Simulation summary

We ran r²SCAN on Mo (bcc) sigma-5 (210)[001] symmetric tilt boundary containing Br (most stable interstitial site, one solute atom per 0.89 nm²) (remark: this method missed its lab check) and found that its E_seg vs. substitutional solute in bulk Mo (E_seg < 0: segregation favored) is -0.93 eV.